According to DFT (PBEsol), orthorhombic Cu2 Hg1 Te2 (Pmmn) has a density of 9.072 g/cm³, a mean distance to the closest neighbouring atom of 2.642 Å, an a-axis lattice constant of 3.856 Å, a b-axis length of 5.372 Å, a lattice constant c of 10.30 Å and a mean distance d_avg of the 6 nearest atoms from the Cu site of 2.675 Å.
According to r2SCAN meta-GGA, Nb6CN5 (P-3m1) has a density of 8.161 g/cm³, a mean distance to the closest neighbouring atom of 2.194 Å, an a-axis lattice constant of 3.127 Å, a lattice constant c of 15.36 Å and a mean distance d_avg of the 6 nearest atoms from the Nb site of 2.214 Å.
According to r2SCAN meta-GGA, Mo2Si (I4/mcm) has a density of 8.440 g/cm³, a mean distance to the closest neighbouring atom of 2.521 Å, an a-axis lattice constant of 5.933 Å, a lattice constant c of 4.918 Å and a mean distance d_avg of the 15 nearest atoms from the Mo site of 2.912 Å.
According to r2SCAN meta-GGA, Mg4GeTe3S2 (Cm) has a density of 4.297 g/cm³, a mean distance to the closest neighbouring atom of 2.604 Å, an a-axis lattice constant of 12.73 Å, a b-axis length of 5.732 Å, a lattice constant c of 9.040 Å and a lattice parameter β (conventional cell) of 133.7 °.